At the r²SCAN+U level, α-nickel(II) molybdate shows a depth of the opposite-spin VBM below the overall VBM of 0.34 eV and a spin splitting between the conduction band edges of 0.04 eV.